Hf$_{2}$Si in I4/mcm, #140, sodium replacing hafnium, 1 out of 16
functional: DFT (r2SCAN)
mean density of states in a window of roughly ±0.4 eV centred on E$_{F}$: 0.565 states/eV per atom

Pd3Bi2S2 in I213, Sn substituting for Bi, 1 in 8
functional: BEEF-vdW
mean density of states in a window of roughly ±0.4 eV centred on E$_{F}$: 0.288 states/eV per atom

VNi2Al3 in P4/mmm, neutral Al vacancy (14-fold site), 24-atom cell
functional: DFT (PBEsol)
mean density of states in a window of roughly ±0.4 eV centred on E$_{F}$: 0.590 states/eV per atom

Sr$_{2}$Au$_{6}$Ge$_{3}$ in P31m, #157, zinc replacing gold (3-fold site), 1 out of 18
functional: DFT (r2SCAN)
mean density of states in a window of roughly ±0.4 eV centred on E$_{F}$: 0.368 states/eV per atom

SiTe in R$\bar{3}$m, #166, aluminum replacing silicon, 1 out of 14
functional: DFT (r2SCAN)
mean density of states in a window of roughly ±0.4 eV centred on E$_{F}$: 0.103 states/eV per atom

Zr$_{3}$CuAl$_{3}$Si$_{2}$ in P31m, #157, indium replacing aluminum, 1 out of 9
functional: hybrid DFT (HSE06)
mean density of states in a window of roughly ±0.4 eV centred on E$_{F}$: 0.283 states/eV per atom

MgTi2CrIr2Al2 in P-4m2
functional: DFT (PBEsol)
mean density of states in a window of roughly ±0.4 eV centred on E$_{F}$: 0.483 states/eV per atom
maximum atom-resolved spin moment: 1.270 μ_B

LaCo$_{5}$P$_{3}$ in Cmcm, #63, arsenic replacing phosphorus (6-fold site), 1 out of 12
functional: BLYP
mean density of states in a window of roughly ±0.4 eV centred on E$_{F}$: 0.750 states/eV per atom

Co2ZrSi2 in I4/mmm, Cd substituting for Co, 25% Cd
functional: DFT (r2SCAN)
mean density of states in a window of roughly ±0.4 eV centred on E$_{F}$: 0.549 states/eV per atom

Mg9Si5 in P63/m
functional: MS-PBEl
mean density of states in a window of roughly ±0.4 eV centred on E$_{F}$: 0.073 states/eV per atom

ordered MoVS$_{2.5}$Se$_{1.5}$ in Pm, #6
functional: r2SCAN+D3(BJ)
mean density of states in a window of roughly ±0.4 eV centred on E$_{F}$: 0.496 states/eV per atom

MoCo$_{3}$Si$_{5}$ in I$\bar{4}$m2, #119
functional: DFT (r2SCAN)
mean density of states in a window of roughly ±0.4 eV centred on E$_{F}$: 0.276 states/eV per atom

IrCoPbO$_{6}$ in P312, #149, neutral oxygen vacancy, cell size N$_{atoms}$ = 27
functional: hybrid DFT (HSE06)
mean density of states in a window of roughly ±0.4 eV centred on E$_{F}$: 0.083 states/eV per atom
spin polarization near the Fermi level: 23.13 %
maximum atom-resolved spin moment: 1.145 μ_B

SrRh$_{4}$Ga$_{6}$ in P$\bar{6}$m2, #187, neutral rhodium self-interstitial, cell size N$_{atoms}$ = 33
functional: hybrid DFT (HSE06)
mean density of states in a window of roughly ±0.4 eV centred on E$_{F}$: 0.329 states/eV per atom

NiCu3 in P4/mmm, neutral Ni-on-Cu antisite (next to 12 Cu), 32-atom cell
functional: BEEF-vdW
mean density of states in a window of roughly ±0.4 eV centred on E$_{F}$: 0.781 states/eV per atom

Au in C2/m, #12, substitutional palladium (site 2 of 2), 1 out of 27
functional: DFT (PBEsol)
remark: doubtful
mean density of states in a window of roughly ±0.4 eV centred on E$_{F}$: 0.259 states/eV per atom